Calculated properties

[r²SCAN+rVV10] BuOH adsorbed on Mo(110), with half a layer of O in threefold hollows (2×1), associative (non-dissociative) adsorption at 0.89 nm⁻²: surface distortion energy = 0.10 eV, E_def(adsorbate) = 0.08 eV, interaction energy (E_int) of the distorted fragments, adsorbate and surface = -1.44 eV, change in nonlocal dispersion energy on adsorption = -0.47 eV
[transition-state theory on rev-vdW-DF2//r²SCAN+rVV10] bare ruthenium(0001), NH3 adsorbed on a full inhibitor layer of aniline (bound by aniline → C6H6N* + ½ H2; 1.9 per nm²), 1.57 nm² supercell, gas pressure 10 Pa (remark: r2SCAN+rVV10 missed its lab check on layers' densities and losses): log10(equilibrium coverage) of the molecularly adsorbed species at 250 °C, as a fraction of sites and with reactions neglected = -5.1
[LAK on r²SCAN geometries] amorphous In-Zn oxide (In:Zn = 1:1), O atom (bonded to 3 In and 1 Zn; 3.40 Å from the defect) at an O vacancy holding two H (charge +2; as one H on metal and a hydroxyl; the missing O was bonded to 2 In and 1 Zn; nearest metals Zn at 1.9 Å, In at 2.0 Å, In at 2.3 Å, In at 3.2 Å and In at 3.4 Å) (remark: such values missed their lab check; a learned potential made the glass): C_Q(¹⁷O) = -1.19 MHz
[r²SCAN+rVV10] tetragonal (P42/nmc) ZrO2:Ca with Ca at a cation-site fraction of 3.12% and compensating V_O at an O-site fraction of 1.56%, on a (111) polar-phase template at +1% epitaxial strain, in its own energetically favored orientation, one Zr31CaO63 quasirandom configuration (remark: not checked against measurements): average ion-clamped dielectric constant ε_∞ = 5.02
[r²SCAN+rVV10] MgCl2(10-14), ligand transfer Cl* + H(Me2amd) → Me2amd* + HCl (Me2amd = N,N'-dimethylacetamidinate), which hands Me2amd to a top Mg atom (originally bonded to 5 Cl), 1.56 nm² surface cell (remark: the saddle may be that of another motion): TS Bader partial charge on the reacting Mg atom = 1.74 e, TS Bader partial charge on the reacting Cl atom = -0.44 e, TS Bader partial charge on the reacting H atom = 0.38 e
[r²SCAN+rVV10] single Mo adatom on Cu(111) with both in-plane lattice constants reduced by 1.5% (remark: this method missed its lab check on metal adatoms): adatom adsorption energy E_ads (gas-phase atom as zero, negative if bound) = -2.540 eV
[PBEsol] A-type La2O3, migration of the B_La–V_La pair, path: the lowest for long-range travel within one plane, charge -3 (remark: a rival form or path lies close; not checked against measurements): lowest eigenvalue of the saddle-point elastic dipole tensor relative to the orientation-averaged ground state (positive for lattice expansion) = -14.3 eV, intermediate principal value of the saddle-point elastic dipole tensor relative to the orientation-averaged ground state (positive = expansive) = -7.3 eV, largest principal value of the saddle-point elastic dipole tensor relative to the orientationally averaged ground-state dipole tensor (positive for lattice expansion) = 4.4 eV
[r²SCAN+rVV10] wurtzite-structure ZnO with 2.08% cation-site occupancy by hafnium and 2.08% charge-compensating metal-site vacancies, cell and ions relaxed to zero stress, single Zn46HfO48 SQS cell (remark: this method missed its lab check): high-frequency dielectric constant perpendicular to the c axis = 4.32, high-frequency dielectric constant parallel to the c axis = 4.37
[r²SCAN+rVV10 on rescaled rev-vdW-DF2 geometries] single Sn-for-Mo substitution 0.6 Å under the terminating Si plane of Mo3Si(110) (remark: the same calculation in rev-vdW-DF2 missed its lab check on pure metals): energy change on replacing one molybdenum atom with tin (source: solid α-tin, sink: solid molybdenum) = 1.05 eV, impurity segregation energy, E(this site) − E(same site type 4.1 Å deep) = -1.90 eV
[transition-state theory on RPBE//r²SCAN+rVV10] Ge(110) surface with each topmost Ge atom bonded to one H atom, etch step (*Ge)(*GeH)2GeH + HF(g) + H2O(g) → (*Ge)(*GeH)2GeF + H2(g) + H2O(g) (HF replacing H, with H2O as the proton's relay), 1.36 nm² surface cell (remark: r2SCAN+rVV10 missed its lab check on barriers): log₁₀[k(25 °C)/s⁻¹] for reaction from the adsorbed complex = -16.5
[PBEsol + dilute-defect thermodynamics with r²SCAN vibrations] Os2Al3 (space group I4/mmm), Al self-interstitial (Al_i), near-⟨010⟩ Al-Al split interstitial on the Al site (remark: not checked against measurements; uses lower magnetic states in which it wasn't relaxed): base-10 logarithm of the equilibrium number of defects per lattice site at 400 °C in the stoichiometric compound = -36.8, log10 of the equilibrium defect site fraction (per lattice site) at 400 °C, 0.2 at.% Al excess = -33.5, log10 of the equilibrium defect site fraction (per lattice site) at 400 °C, 0.2 at.% Os excess = -40.1
[LDA] wurtzite AlN alloyed with Sr and Ge at 8.33% and 8.33% of the cation sites, respectively, cell and ions relaxed to zero stress, single Al40Sr4Ge4N48 SQS cell (remark: not checked against measurements): unit-cell parameter a = 3.153 Å, cell parameter c = 5.065 Å
[PBEsol on HSE06 geometries] β-Si3N4 (space group P63/m), B on Si's site next to P on Si's site, charge +1, spin 1/2, about C1 symmetry, nucleus: Si with 4 N at 1.71 to 1.82 Å, 1.82 Å from the atom with the most spin (remark: the isotropic part lacks core polarization): ²⁹Si isotropic hyperfine coupling constant = 17.6 MHz, anisotropic part b of the silicon-29 hyperfine interaction (where A∥ = a + 2b) = 0.24 MHz
[LAK on r²SCAN geometries] InGaZnO4 (amorphous, quench rate = 3 K/ps), Zn atom (neighbours O at 1.91, 1.92 and 1.96 Å; nearest metal In at 2.81 Å; 2.18 Å from the defect) at an O vacancy (charge +1; the missing O was bonded to 1 In, 1 Ga and 1 Zn; nearest metals In at 1.8 Å, Ga at 2.2 Å, Zn at 2.2 Å, Zn at 2.8 Å and Ga at 3.0 Å) (remark: not checked against measurements; a learned potential made the glass; it may ionize in a larger cell; the isotropic part lacks core polarization; this form is never the stable one in HSE06): A_iso(⁶⁷Zn) = 127 MHz, principal ⁶⁷Zn hyperfine coupling constant of smallest magnitude = 118 MHz, ⁶⁷Zn hyperfine principal value (intermediate in magnitude) = 120 MHz, principal ⁶⁷Zn HFCC (largest in magnitude) = 143 MHz
[r²SCAN+rVV10] Mn monomer on Al(111) (remark: this method missed its lab check on barriers): minimum activation energy for surface diffusion by hopping = 0.037 eV
[rev-vdW-DF2] coherent epitaxial Ni film on Ag(110) (remark: the same calculation in r2SCAN+rVV10 missed its lab check on wetting; two layers have merged into one denser, buckled layer): formation energy per atom of monolayer 2 relative to the unstrained bulk metal = 0.58 eV, formation energy per atom of monolayer 3 relative to the unstrained bulk metal = -0.06 eV
[r²SCAN with HSE06 band edges] HfZrO4 (space group P2_1), interstitial B atom (B_i), ordered alloy, chemical potentials referenced to the elemental phases (remark: a lower state may be missing; not checked against measurements): midgap formation energy = 0.46 eV, favoured charge state with the Fermi energy at the middle of the band gap = 3 e
[LDA on r²SCAN+rVV10 geometries] free-standing (010) slab of polar orthorhombic (Pca21) ZrO2 with 6 cation layers, polar axis ∥ c, double-sided H2O adsorption at 3 per 27 Å² per face (remark: the same calculation in r2SCAN+rVV10 missed its lab check): E_surf (mean of both faces, relative to the crystal and free H2O at 0 K) = -1.02 J/m^2, adsorption energy per H2O relative to the bare film (negative if favorable) = -1.646 eV
[LAK on r²SCAN geometries] amorphous InGaO_x (In/Ga = 1/2), O atom (neighbours Ga at 1.81 Å (which has 4 O), In at 2.05 Å (6 O), In at 2.09 Å (3 O); 3.72 Å from the defect) at an O vacancy holding one H (charge 0; as H on metal; the missing O was bonded to 2 In and 1 Ga; nearest metals Ga at 1.8 Å, In at 2.2 Å, In at 2.3 Å, Ga at 3.0 Å and Ga at 3.4 Å) (remark: a learned potential made the glass; this form is never the stable one in HSE06): l = 0 component of the spin population in the atom's PAW augmentation sphere = 0.008 electrons, atomic p spin population (PAW sphere) = 0.073 electrons
[r²SCAN+rVV10] hydroxylated α-Al2O3(0001), with 15.3 bridging OH per nm², band of the torsion of CH3 bonded to Si (3 modes per cell) at the reacting site after the step O-H* + SiMe2(NMe2)2 → O-SiMe2(NMe2)* + HNMe2, 1.4 nm² cell (remark: not checked against measurements; the product may have lower forms; less sure, as it couples to atoms that were held): integrated IR absorption intensity per cell, polarised along the surface normal = 3.5 km/mol
[r²SCAN+rVV10] Mo(CO)6-adsorbed hydroxylated m-HfO2 (-111) surface, 2.3 bridging and 2.3 terminal OH groups/nm², associative (non-dissociative) adsorption at 0.76 nm⁻² (remark: a bond of the surface opens): surface distortion energy = 2.12 eV, E_def(adsorbate) = 1.98 eV, interaction energy (E_int) of the distorted fragments, adsorbate and surface = -5.30 eV, change in nonlocal dispersion energy on adsorption = -0.69 eV
[HSE06] cadmium atom replacing tungsten in a free-standing 2H-WSe2 monolayer (remark: such values missed their lab check): trap level E_t − E_v (-2/-1) = 2.16 eV, trap depth E_c − E_t (-2/-1) = -0.08 eV, ε(-1/-2) vs. vacuum = -3.32 eV
[r²SCAN+rVV10] (111)-oriented bixbyite In2O3 with a clean surface, reaction In* + 3 HCl(g) + 2 THF(g) → In vacancy holding 3 H + InCl3(THF)2(g) at a top In atom (originally bonded to 5 O), 1.78 nm² surface cell (remark: not checked against measurements): overall energy of reaction per atom etched = -3.32 eV
[r²SCAN] Mo2N (space group I41/amd), free-standing 0.79 nm thick (001) film, 12 atomic layers: interplanar spacing after geometry optimisation (planes 1 and 2 from the top, negative owing to their interchange) = -0.303 Å, separation of atomic planes 2 and 3 from the top after relaxation = 0.391 Å, separation of atomic planes 3 and 4 from the top after relaxation = 1.620 Å
[HSE06] wurtzite GaN (space group P63mc), interstitial Rh, net spin 2 μB at charge +1 and 1 μB at charge 0 (remark: one vibration describes it poorly; from an extrapolated curve; such barriers missed their lab check, and real ones can be far lower): classical barrier for hole capture at charge state 0 (configuration-coordinate diagram) = 1.29 eV
[optB88-vdW//rev-vdW-DF2] reaction Pt(CH3)2(Cp)* → Pt(CH3)(Cp)* + CH3* on Si-terminated PtSi(011) (axes b < a < c) (remark: this method puts whole depositions too far uphill; the surface itself rearranges): energy change of the surface reaction, each species adsorbed on its own = -1.13 eV
[PBE0-D3(BJ)/SMD//B3LYP-D4] H3O⁺-mediated Ga–P bond hydrolysis in Ga(OH)2(H2O)–PH2 (GaP cluster model) in aqueous solution, 6 more waters included explicitly, 1 mol dm⁻³ etchant, proceeds by hydrolysis (remark: this method missed its lab check; in ωB97M-V/SMD it lies below a neighboring minimum, so is no barrier from that side; includes the metal's uptake of water; the metal may hold too few waters): ΔG‡(TS2) with respect to the separated reactants for Ga–P bond scission at 25 °C = -11.1 kJ/mol
[PBEsol] atomic Hf adsorbed on the Si-terminated surface of (021)-oriented C49 HfSi2, lowest-energy surface reconstruction found within the (1×1) cell (remark: the same calculation in r2SCAN missed its lab check on pure metals' adatoms; a lower path may exist; may include the magnetism of the slab's underside; uses lower magnetic states in which it wasn't relaxed): hopping barrier along [100] = 0.75 eV, diffusion activation energy Q = E_f + E_m along [100], stoichiometric crystal at 300 °C = 3.01 eV, diffusion barrier E_m perpendicular to [100] = 1.15 eV, Q_⊥ (E_f + E_m) for diffusion perpendicular to [100], stoichiometric crystal at 300 °C = 3.41 eV
[r²SCAN] amorphous In-Ga-Zn-O (In:Ga:Zn = 3:1:1), O atom (of a hydroxyl; neighbours In at 2.23 Å (which has 6 O), In at 2.31 Å (6 O), In at 2.32 Å (7 O); H at 0.981 Å; 0.98 Å from the defect) at interstitial H (charge -1; as a hydroxyl; nearest metals In at 2.5 Å, In at 2.6 Å, In at 2.7 Å, Zn at 2.8 Å and In at 2.8 Å) (remark: such values missed their lab check; a learned potential made the glass; metals trap two of the electrons, and in HSE06 such forms are almost never as stable as charge +1; includes a lasting rearrangement of the glass): C_Q(¹⁷O) = -4.78 MHz, asymmetry η_Q of the quadrupole coupling tensor = 0.47
[LAK on r²SCAN geometries] amorphous In-Ga-Zn-O (In:Ga:Zn = 1:3:2), Zn atom (neighbours O at 1.92, 1.94 and 2.09 Å; H at 1.66 Å; nearest metal Ga at 2.80 Å; 1.66 Å from the defect) at an O vacancy holding one H (charge 0; as H on metal; the missing O was bonded to 2 Ga and 1 Zn; nearest metals Ga at 1.7 Å, Ga at 1.8 Å, Zn at 2.0 Å, Ga at 3.5 Å and Zn at 3.6 Å) (remark: a learned potential made the glass; this form is never the stable one in HSE06): l = 0 component of the spin population in the atom's PAW augmentation sphere = 0.003 electrons, atomic p spin population (PAW sphere) = 0.008 electrons, d spin density integrated over the atom's PAW sphere = 0.016 electrons
[CCSD(T)//ωB97X-D3(BJ)] electron-attachment-induced dissociation of gaseous AuF into Au⁻ and a neutral fluorine atom (remark: not checked against measurements): thermodynamic threshold (T = 0 K) = 0.71 eV
[PBE0-D3(BJ)//ωB97X-D3(BJ)] gas-phase proton-transfer reaction Ir(CH2CHCH2)(CO)3 + HI → IrI(CO)3 + CH3CHCH2 (remark: the same calculation in ωB97M-V missed its lab check on transition metals' reaction enthalpies): Δ_rH(298 K) = -89.3 kJ/mol